DFT results

r2SCAN+SOC gives monoclinic Ti6AlN7 (#12) (remark: doubtful: it includes the strain energy of another functional's geometry) a formation energy of -1.84 eV per atom.